Crystal  Symmetry  System  Method  Result
Ag₇V₂F₉  P1, No. 1  -  r²SCAN  mean atomic volume 15 Å3/atom
LaBiOS2  P4/nmm  -  r2SCAN+rVV10  mean atomic volume 23 Å3/atom
K₅CuAs₂  P6₃/mmc, No. 194  -  r2SCAN+rVV10  calculated energy gap 0.6 eV
Mg3Pd4Pt2Cu3  Pmmm  no spin  r²SCAN  modulus of rigidity (G) 51 GPa; tensile modulus 137 GPa